Simulation summary

YNi4Si6 in I-42m was studied in PET-OMat-S (machine-learned potential), where its softest optical mode frequency at q = 0 (negative if unstable) equals -26.68 cm^-1.